formula, space group, case, functional, remark, result
gas-phase dissociative electron attachment e⁻ + SbCl2(OtBu) → SbCl2⁻ + OtBu, -, -, CCSD(T)//ωB97X-D3(BJ), not checked against measurements; a ground state's spin is unsure, thermodynamic threshold energy at 0 K 1.37 eV
tetragonal Ru2Al3, I4/mmm, "suspended (101)-oriented film, 0.36 nm in thickness,, 6 atomic layers, both faces Al-terminated and cut 0.58 Å above the next Al layer, 300 K, current along [010]", PBEsol + non-self-consistent spin-orbit coupling on rescaled r2SCAN geometries, not checked against measurements; partly reconstructed from the ideal cut, ballistic electrical conductance per unit width with a rigid -0.2 eV shift of the Fermi level 3.52 G₀/nm; ballistic electrical conductance per unit width with a rigid -0.1 eV shift of the Fermi level 3.33 G₀/nm; ballistic electrical conductance per unit width with a rigid +0.1 eV shift of the Fermi level 2.74 G₀/nm; ballistic electrical conductance per unit width with a rigid +0.2 eV shift of the Fermi level 2.63 G₀/nm
cubic carbon, Fd-3m, "Sn(C)–Al(C) center, charge 0, spin 1/2, about Cs symmetry, nucleus: C with 4 C at 1.50 to 1.62 Å and 1 Al at 2.11 Å, 2.98 Å from the atom with the most spin, mean of 2 alike", DD-PBE0 on HSE06 geometries, -, carbon-13 contact hyperfine coupling -13.6 MHz; ¹³C anisotropic hyperfine parameter b (A∥ = a + 2b) 1.23 MHz; Voronoi spin population of the atom 0.002 electrons
gaseous SiHMeCl2, -, name: dichloro(methyl)silane, G0W0@ωB97X-D3(BJ)//ωB97X-D3(BJ), -, "vertical ionization energy from occupied level 1 (counted from the HOMO, degenerate levels as one) 11.5 eV; vertical ionization energy from occupied level 2 (counted from the HOMO, degenerate levels as one) 11.9 eV; vertical ionization energy from occupied level 3 (counted from the HOMO, degenerate levels as one) 12.3 eV; vertical ionization energy from occupied level 4 (counted from the HOMO, degenerate levels as one) 13.8 eV; vertical ionization energy from occupied level 5 (counted from the HOMO, degenerate levels as one) 14.0 eV; vertical ionization energy from occupied level 6 (counted from the HOMO, degenerate levels as one) 15.3 eV"
a-InGaZnO4 (6.9 OH/nm²), -, "band of the O-H stretch of hydrogen-bonded OH bonded to Si (one mode per cell) at the reacting site after the step O-SiH3* + H2O → O-SiH2(OH)* + H2 (earlier: SiH3(NiPr2) binds at O-H and loses NiPr2 as HNiPr2), 1.2 nm² cell", DFT (PBEsol), "not checked against measurements; one small patch, and a learned potential made the glass; the product may have lower forms; rough, from few k-points", "infrared band strength per cell, summed over the two in-plane axes 3000 km/mol"
amorphous In-Ga-Zn oxide (In:Ga:Zn = 1:4:1), -, "O atom (neighbours Ga at 1.84 Å (which has 4 O), Ga at 1.85 Å (4 O), Ga at 1.87 Å (4 O)), defect-free, quenched sample 3, 1 eV broadening, energy scale calibrated to ZnO's measured peak", r2SCAN with a full core hole, such values missed their lab check; a learned potential made the glass, "oxygen K-edge photoabsorption onset (defined by σ reaching 0.25 Mb) 533.63 eV; E_centroid (O K-edge XAS, 528–548 eV) 539.12 eV; photon energy of the 1st of 2 absorption maxima at the oxygen K edge 535.6 eV; O K-edge XAS peak position (peak 2 of 2) 538.9 eV"
amorphous In-Ga oxide (In:Ga = 1:5), -, "O atom (of a hydroxyl; neighbours Ga at 2.02 Å (which has 5 O), Ga at 2.15 Å (5 O), In at 2.32 Å (6 O); H at 0.991 Å; 0.99 Å from the defect) at interstitial H (charge +1; as a hydroxyl; nearest metals Ga at 2.5 Å, Ga at 2.6 Å, In at 2.8 Å, Ga at 2.8 Å and Ga at 2.8 Å)", r2SCAN meta-GGA, "such values missed their lab check; a learned potential made the glass; includes a lasting rearrangement of the glass; the sign means little, as η is near 1", ¹⁷O NMR quadrupolar coupling parameter C_Q -4.11 MHz; quadrupole asymmetry parameter η 0.93
a-SiO2 (4.1 OH/nm²), -, "band of the Si-O stretch of OH bonded to Si (the lower in wavenumber of 2 such; 2 modes per cell) at the reacting site after the step O-H* + Si(nPr)(OMe)3 → O-Si(OMe)3* + C3H8, 1.5 nm² cell", DFT (PBEsol), "not checked against measurements; one small patch, and a learned potential made the glass; the product may have lower forms; rough, from few k-points", "infrared band strength per cell, summed over the two in-plane axes 720 km/mol"